Simulation summary

Within PBE, Tl2TeI6 in P21/c is found to have a net magnetic moment μ of 0.00 Bohr magnetons per atom.
FeSeCl7 in P1, no. 1 was studied in r2SCAN+rVV10, where its net magnetic moment μ equals 0.00 Bohr magnetons per atom.
Hg3ScBr6 in C2/m was studied in r2SCAN+rVV10, where its net magnetic moment μ equals 0.00 Bohr magnetons per atom.
LuCl3 (lutetium chloride) in P6_3/mmc, no. 194 was studied in r2SCAN, where its net magnetic moment μ equals 0.00 Bohr magnetons per atom.
SmRu5 in P6/mmm, no. 191 was studied in PBE (remark: 4f moments left out), where its net magnetic moment μ equals 0.00 Bohr magnetons per atom.
Within r2SCAN+rVV10, ClOF3 (chlorine trifluoride oxide) in I-4, no. 82 is found to have a net magnetic moment μ of 0.00 Bohr magnetons per atom.
Ba3Nd2O6 in R-3, no. 148 was studied in r2SCAN (remark: 4f moments left out), where its net magnetic moment μ equals 0.00 Bohr magnetons per atom.
Within r2SCAN, YRhB4 in Cmmm, no. 65 is found to have a net magnetic moment μ of 0.00 Bohr magnetons per atom.